We ran r²SCAN + Boltzmann transport with a constant mean free path on B5Ca2Os3 (space group No. 5) (r2SCAN structure, axes b < c < a) (remark: this method missed its lab check; the mean Hall coefficient's sign depends on the scattering that is assumed) and found that its low-field ordinary Hall constant at 295 K, averaged over field directions (positive if hole-like) is -0.484 ×10⁻¹⁰ m³/C.
We ran HSE06 + Boltzmann transport with a constant relaxation time on GeNbNi (space group No. 62) (r2SCAN structure, axes b < a < c) (remark: the same calculation in r2SCAN missed its lab check on Hall coefficients for a constant mean free path; so anisotropic that a polycrystal's value can lie far from the mean) and found that its 295 K ordinary Hall coeff. (low field, B along a, − for electrons, + for holes) is -3.35 ×10⁻¹⁰ m³/C, its ordinary Hall effect (OHE) coefficient in a weak b-axis magnetic field at 295 K (negative for electrons) is 1.79 ×10⁻¹⁰ m³/C, its RH (ordinary, B → 0, B ∥ c, T = 295 K, negative if electron-like) is -0.811 ×10⁻¹⁰ m³/C and its low-field ordinary Hall constant at 295 K, averaged over field directions (positive if hole-like) is -0.788 ×10⁻¹⁰ m³/C.
We ran PBEsol + Boltzmann transport with a constant mean free path on RhSiTa (space group No. 62) (r2SCAN structure, axes b < a < c) (remark: the same calculation in r2SCAN missed its lab check; the mean Hall coefficient's sign depends on the scattering that is assumed) and found that its 295 K ordinary Hall coeff. (low field, B along a, − for electrons, + for holes) is 9.18 ×10⁻¹⁰ m³/C, its ordinary Hall effect (OHE) coefficient in a weak b-axis magnetic field at 295 K (negative for electrons) is 15.0 ×10⁻¹⁰ m³/C, its RH (ordinary, B → 0, B ∥ c, T = 295 K, negative if electron-like) is -5.71 ×10⁻¹⁰ m³/C and its low-field ordinary Hall constant at 295 K, averaged over field directions (positive if hole-like) is 6.16 ×10⁻¹⁰ m³/C.
When barium monogermanide (space group No. 63) (r2SCAN structure, axes c < a < b) is calculated with r²SCAN + SOC + Boltzmann transport with a constant relaxation time (remark: the same calculation in r2SCAN missed its lab check on Hall coefficients for a constant mean free path; the mean Hall coefficient's sign depends on the scattering that is assumed; so anisotropic that a polycrystal's value can lie far from the mean), the 295 K ordinary Hall coeff. (low field, B along a, − for electrons, + for holes) is 4.04 ×10⁻¹⁰ m³/C, the ordinary Hall effect (OHE) coefficient in a weak b-axis magnetic field at 295 K (negative for electrons) is 36.4 ×10⁻¹⁰ m³/C, the RH (ordinary, B → 0, B ∥ c, T = 295 K, negative if electron-like) is -25.0 ×10⁻¹⁰ m³/C and the low-field ordinary Hall constant at 295 K, averaged over field directions (positive if hole-like) is 5.17 ×10⁻¹⁰ m³/C.
When O6Re2Sb (space group No. 15) (r2SCAN structure, axes b < c < a) is calculated with PBEsol + Boltzmann transport with a constant mean free path (remark: the same calculation in r2SCAN missed its lab check; so anisotropic that a polycrystal's value can lie far from the mean), the low-field ordinary Hall constant at 295 K, averaged over field directions (positive if hole-like) is -6.81 ×10⁻¹⁰ m³/C.
When AgBi6S9 (space group No. 12) (r2SCAN structure, axes b < a < c) is calculated with PBEsol + Boltzmann transport with a constant mean free path (remark: the same calculation in r2SCAN missed its lab check; without dispersion, so weakly bound layers or chains may lie too far apart; a component's sign depends on the scattering that is assumed; so anisotropic that a polycrystal's value can lie far from the mean; numerically unsure, as it hardly conducts in one direction), the low-field ordinary Hall constant at 295 K, averaged over field directions (positive if hole-like) is -109 ×10⁻¹⁰ m³/C.
When B4La2Ni5 (space group No. 12) (r2SCAN structure, axes b < c < a) is calculated with r²SCAN + SOC + Boltzmann transport with a constant relaxation time (remark: the same calculation in r2SCAN missed its lab check on Hall coefficients for a constant mean free path; so anisotropic that a polycrystal's value can lie far from the mean), the low-field ordinary Hall constant at 295 K, averaged over field directions (positive if hole-like) is -0.995 ×10⁻¹⁰ m³/C.
When Sn4Sr (space group No. 63) (r2SCAN structure, axes a < c < b) is calculated with HSE06 + Boltzmann transport with a constant relaxation time (remark: the same calculation in r2SCAN missed its lab check on Hall coefficients for a constant mean free path), the 295 K ordinary Hall coeff. (low field, B along a, − for electrons, + for holes) is 0.313 ×10⁻¹⁰ m³/C, the ordinary Hall effect (OHE) coefficient in a weak b-axis magnetic field at 295 K (negative for electrons) is 0.957 ×10⁻¹⁰ m³/C, the RH (ordinary, B → 0, B ∥ c, T = 295 K, negative if electron-like) is -0.653 ×10⁻¹⁰ m³/C and the low-field ordinary Hall constant at 295 K, averaged over field directions (positive if hole-like) is 0.206 ×10⁻¹⁰ m³/C.
When Li2AuSn2 (space group I41/amd) (r2SCAN structure) is calculated with r²SCAN + Boltzmann transport with a constant relaxation time (remark: this method missed its lab check on Hall coefficients for a constant mean free path), the 295 K ordinary Hall coeff. (low field, B along a, − for electrons, + for holes) is 3.31 ×10⁻¹⁰ m³/C, the RH (ordinary, B → 0, B ∥ c, T = 295 K, negative if electron-like) is 2.01 ×10⁻¹⁰ m³/C and the low-field ordinary Hall constant at 295 K, averaged over field directions (positive if hole-like) is 2.87 ×10⁻¹⁰ m³/C.
We ran r²SCAN + SOC + Boltzmann transport with a constant relaxation time on B2CLu (space group No. 55) (r2SCAN structure, axes c < a < b) (remark: the same calculation in r2SCAN missed its lab check on Hall coefficients for a constant mean free path; so anisotropic that a polycrystal's value can lie far from the mean) and found that its 295 K ordinary Hall coeff. (low field, B along a, − for electrons, + for holes) is -1.27 ×10⁻¹⁰ m³/C, its ordinary Hall effect (OHE) coefficient in a weak b-axis magnetic field at 295 K (negative for electrons) is 2.18 ×10⁻¹⁰ m³/C, its RH (ordinary, B → 0, B ∥ c, T = 295 K, negative if electron-like) is 3.64 ×10⁻¹⁰ m³/C and its low-field ordinary Hall constant at 295 K, averaged over field directions (positive if hole-like) is 1.52 ×10⁻¹⁰ m³/C.
We ran r²SCAN + SOC + Boltzmann transport with a constant relaxation time on Mg3Au (space group P-3c1) (r2SCAN structure) (remark: the same calculation in r2SCAN missed its lab check on Hall coefficients for a constant mean free path; a component's sign depends on the scattering that is assumed) and found that its 295 K ordinary Hall coeff. (low field, B along a, − for electrons, + for holes) is 0.524 ×10⁻¹⁰ m³/C, its RH (ordinary, B → 0, B ∥ c, T = 295 K, negative if electron-like) is 2.13 ×10⁻¹⁰ m³/C and its low-field ordinary Hall constant at 295 K, averaged over field directions (positive if hole-like) is 1.06 ×10⁻¹⁰ m³/C.
We ran PBEsol + Boltzmann transport with electron-phonon scattering on rock-salt HfC (space group Fm-3m) (remark: the same calculation in r2SCAN missed its lab check on Hall coefficients for a constant mean free path) and found that its ordinary RH (295 K, B → 0) is 3.22 ×10⁻¹⁰ m³/C and its phonon-limited Hall mobility μH at 295 K is 25 cm²/Vs.
We ran r²SCAN + Boltzmann transport with electron-phonon scattering on RhTi2 (space group No. 139) (remark: this method missed its lab check on Hall coefficients for a constant mean free path) and found that its 295 K ordinary Hall coeff. (low field, B along a, − for electrons, + for holes) is -0.698 ×10⁻¹⁰ m³/C, its RH (ordinary, B → 0, B ∥ c, T = 295 K, negative if electron-like) is 4.76 ×10⁻¹⁰ m³/C, its low-field ordinary Hall constant at 295 K, averaged over field directions (positive if hole-like) is 1.12 ×10⁻¹⁰ m³/C and its phonon-limited μH at 295 K (from directional averages) is 12 cm²/Vs.
When Hg3Zr (space group No. 221) (r2SCAN structure) is calculated with PBEsol + Boltzmann transport with a constant mean free path (remark: the same calculation in r2SCAN missed its lab check; the lattice has imaginary phonons at 295 K in one or more functionals; the mean Hall coefficient's sign depends on the scattering that is assumed), the ordinary RH (295 K, B → 0) is 2.06 ×10⁻¹⁰ m³/C.
We ran HSE06 + Boltzmann transport with a constant relaxation time on Al4C5Zr2 (space group No. 166) (r2SCAN structure) (remark: the same calculation in r2SCAN missed its lab check on Hall coefficients for a constant mean free path; so anisotropic that a polycrystal's value can lie far from the mean) and found that its 295 K ordinary Hall coeff. (low field, B along a, − for electrons, + for holes) is 7.14 ×10⁻¹⁰ m³/C, its RH (ordinary, B → 0, B ∥ c, T = 295 K, negative if electron-like) is -14.4 ×10⁻¹⁰ m³/C and its low-field ordinary Hall constant at 295 K, averaged over field directions (positive if hole-like) is -0.048 ×10⁻¹⁰ m³/C.
When Ir4Sn4Sr3 (space group No. 217) (r2SCAN structure) is calculated with LAK + Boltzmann transport with a constant mean free path (remark: the same calculation in r2SCAN missed its lab check; the mean Hall coefficient's sign depends on the scattering that is assumed), the ordinary RH (295 K, B → 0) is 1.69 ×10⁻¹⁰ m³/C.
We ran PBEsol + Boltzmann transport with a constant mean free path on tetragonal Mo5Si3 (space group I4/mcm) (r2SCAN structure) (remark: the same calculation in r2SCAN missed its lab check) and found that its 295 K ordinary Hall coeff. (low field, B along a, − for electrons, + for holes) is -3.08 ×10⁻¹⁰ m³/C, its RH (ordinary, B → 0, B ∥ c, T = 295 K, negative if electron-like) is -0.097 ×10⁻¹⁰ m³/C and its low-field ordinary Hall constant at 295 K, averaged over field directions (positive if hole-like) is -2.08 ×10⁻¹⁰ m³/C.
When IrGe (space group Pnma) (r2SCAN structure, axes b < a < c) is calculated with r²SCAN + SOC + Boltzmann transport with a constant mean free path (remark: the same calculation in r2SCAN missed its lab check; so anisotropic that a polycrystal's value can lie far from the mean), the 295 K ordinary Hall coeff. (low field, B along a, − for electrons, + for holes) is 1.51 ×10⁻¹⁰ m³/C, the ordinary Hall effect (OHE) coefficient in a weak b-axis magnetic field at 295 K (negative for electrons) is 2.31 ×10⁻¹⁰ m³/C, the RH (ordinary, B → 0, B ∥ c, T = 295 K, negative if electron-like) is 1.95 ×10⁻¹⁰ m³/C and the low-field ordinary Hall constant at 295 K, averaged over field directions (positive if hole-like) is 1.92 ×10⁻¹⁰ m³/C.
We ran r²SCAN + SOC + Boltzmann transport with a constant relaxation time on Au2Y3 (space group No. 127) (r2SCAN structure) (remark: the same calculation in r2SCAN missed its lab check on Hall coefficients for a constant mean free path) and found that its 295 K ordinary Hall coeff. (low field, B along a, − for electrons, + for holes) is 0.314 ×10⁻¹⁰ m³/C, its RH (ordinary, B → 0, B ∥ c, T = 295 K, negative if electron-like) is 26.8 ×10⁻¹⁰ m³/C and its low-field ordinary Hall constant at 295 K, averaged over field directions (positive if hole-like) is 9.13 ×10⁻¹⁰ m³/C.
We ran PBEsol + Boltzmann transport with electron-phonon scattering on AgHf2 (space group No. 139) (remark: the same calculation in r2SCAN missed its lab check on Hall coefficients for a constant mean free path) and found that its 295 K ordinary Hall coeff. (low field, B along a, − for electrons, + for holes) is 8.68 ×10⁻¹⁰ m³/C, its RH (ordinary, B → 0, B ∥ c, T = 295 K, negative if electron-like) is 3.27 ×10⁻¹⁰ m³/C, its low-field ordinary Hall constant at 295 K, averaged over field directions (positive if hole-like) is 6.87 ×10⁻¹⁰ m³/C and its phonon-limited μH at 295 K (from directional averages) is 37 cm²/Vs.
When L12 Rh3Ta (space group No. 221) (r2SCAN structure) is calculated with r²SCAN + SOC + Boltzmann transport with a constant relaxation time (remark: the same calculation in r2SCAN missed its lab check on Hall coefficients for a constant mean free path), the ordinary RH (295 K, B → 0) is 2.80 ×10⁻¹⁰ m³/C.
When As3La4 (space group No. 220) (r2SCAN structure) is calculated with PBEsol + Boltzmann transport with a constant relaxation time (remark: the same calculation in r2SCAN missed its lab check on Hall coefficients for a constant mean free path; without dispersion, so weakly bound layers or chains may lie too far apart; the mean Hall coefficient's sign depends on the scattering that is assumed), the ordinary RH (295 K, B → 0) is 2.11 ×10⁻¹⁰ m³/C.
When Ti2GaN (space group P63/mmc) (r2SCAN structure) is calculated with r²SCAN + Boltzmann transport with a constant mean free path (remark: this method missed its lab check), the 295 K ordinary Hall coeff. (low field, B along a, − for electrons, + for holes) is -2.68 ×10⁻¹⁰ m³/C, the RH (ordinary, B → 0, B ∥ c, T = 295 K, negative if electron-like) is -3.80 ×10⁻¹⁰ m³/C and the low-field ordinary Hall constant at 295 K, averaged over field directions (positive if hole-like) is -3.06 ×10⁻¹⁰ m³/C.
When β-LiAl (space group Fd-3m) (r2SCAN structure) is calculated with LAK + Boltzmann transport with a constant relaxation time (remark: the same calculation in r2SCAN missed its lab check on Hall coefficients for a constant mean free path; the mean Hall coefficient's sign depends on the scattering that is assumed), the ordinary RH (295 K, B → 0) is 52.4 ×10⁻¹⁰ m³/C.
We ran LAK + Boltzmann transport with a constant relaxation time on Y2CH2 (space group P-3m1) (r2SCAN structure) (remark: the same calculation in r2SCAN missed its lab check on Hall coefficients for a constant mean free path; its Fermi surface is small, so slight doping could change this greatly; the mean Hall coefficient's sign depends on the scattering that is assumed) and found that its 295 K ordinary Hall coeff. (low field, B along a, − for electrons, + for holes) is 262 ×10⁻¹⁰ m³/C, its RH (ordinary, B → 0, B ∥ c, T = 295 K, negative if electron-like) is 287 ×10⁻¹⁰ m³/C and its low-field ordinary Hall constant at 295 K, averaged over field directions (positive if hole-like) is 270 ×10⁻¹⁰ m³/C.
When AsInPt5 (space group No. 123) (r2SCAN structure) is calculated with r²SCAN + SOC + Boltzmann transport with a constant relaxation time (remark: the same calculation in r2SCAN missed its lab check on Hall coefficients for a constant mean free path; a component's sign depends on the scattering that is assumed), the 295 K ordinary Hall coeff. (low field, B along a, − for electrons, + for holes) is 14.2 ×10⁻¹⁰ m³/C, the RH (ordinary, B → 0, B ∥ c, T = 295 K, negative if electron-like) is 2.00 ×10⁻¹⁰ m³/C and the low-field ordinary Hall constant at 295 K, averaged over field directions (positive if hole-like) is 10.2 ×10⁻¹⁰ m³/C.
We ran HSE06 + Boltzmann transport with a constant relaxation time on Ni9Ti2Zr (space group No. 166) (r2SCAN structure) (remark: the same calculation in r2SCAN missed its lab check on Hall coefficients for a constant mean free path; the mean Hall coefficient's sign depends on the scattering that is assumed; so anisotropic that a polycrystal's value can lie far from the mean) and found that its 295 K ordinary Hall coeff. (low field, B along a, − for electrons, + for holes) is -0.488 ×10⁻¹⁰ m³/C, its RH (ordinary, B → 0, B ∥ c, T = 295 K, negative if electron-like) is 35.7 ×10⁻¹⁰ m³/C and its low-field ordinary Hall constant at 295 K, averaged over field directions (positive if hole-like) is 11.6 ×10⁻¹⁰ m³/C.
When Li2AuGe (space group F-43m) (r2SCAN structure) is calculated with PBEsol + Boltzmann transport with a constant relaxation time (remark: the same calculation in r2SCAN missed its lab check on Hall coefficients for a constant mean free path), the ordinary RH (295 K, B → 0) is 1.90 ×10⁻¹⁰ m³/C.
We ran PBEsol + Boltzmann transport with electron-phonon scattering on Ga (space group Cmce) (axes a < c < b) (remark: the same calculation in r2SCAN missed its lab check on Hall coefficients for a constant mean free path; so anisotropic that a polycrystal's value can lie far from the mean; may not be converged; the phonons aren't converged) and found that its 295 K ordinary Hall coeff. (low field, B along a, − for electrons, + for holes) is 1.56 ×10⁻¹⁰ m³/C, its ordinary Hall effect (OHE) coefficient in a weak b-axis magnetic field at 295 K (negative for electrons) is -0.869 ×10⁻¹⁰ m³/C, its RH (ordinary, B → 0, B ∥ c, T = 295 K, negative if electron-like) is -0.684 ×10⁻¹⁰ m³/C and its low-field ordinary Hall constant at 295 K, averaged over field directions (positive if hole-like) is 0.003 ×10⁻¹⁰ m³/C.
We ran LAK + Boltzmann transport with a constant mean free path on Sn2Y (space group No. 63) (r2SCAN structure, axes c < a < b) (remark: the same calculation in r2SCAN missed its lab check; the mean Hall coefficient's sign depends on the scattering that is assumed) and found that its 295 K ordinary Hall coeff. (low field, B along a, − for electrons, + for holes) is 0.617 ×10⁻¹⁰ m³/C, its ordinary Hall effect (OHE) coefficient in a weak b-axis magnetic field at 295 K (negative for electrons) is 0.585 ×10⁻¹⁰ m³/C, its RH (ordinary, B → 0, B ∥ c, T = 295 K, negative if electron-like) is 1.05 ×10⁻¹⁰ m³/C and its low-field ordinary Hall constant at 295 K, averaged over field directions (positive if hole-like) is 0.749 ×10⁻¹⁰ m³/C.
We ran PBEsol + Boltzmann transport with a constant mean free path on PtSiSr (space group No. 198) (r2SCAN structure) (remark: the same calculation in r2SCAN missed its lab check) and found that its ordinary RH (295 K, B → 0) is 11.0 ×10⁻¹⁰ m³/C.
When IrSiZr (space group No. 62) (r2SCAN structure, axes b < a < c) is calculated with LAK + Boltzmann transport with a constant mean free path (remark: the same calculation in r2SCAN missed its lab check; the mean Hall coefficient's sign depends on the scattering that is assumed), the 295 K ordinary Hall coeff. (low field, B along a, − for electrons, + for holes) is -0.964 ×10⁻¹⁰ m³/C, the ordinary Hall effect (OHE) coefficient in a weak b-axis magnetic field at 295 K (negative for electrons) is 1.60 ×10⁻¹⁰ m³/C, the RH (ordinary, B → 0, B ∥ c, T = 295 K, negative if electron-like) is -0.561 ×10⁻¹⁰ m³/C and the low-field ordinary Hall constant at 295 K, averaged over field directions (positive if hole-like) is 0.024 ×10⁻¹⁰ m³/C.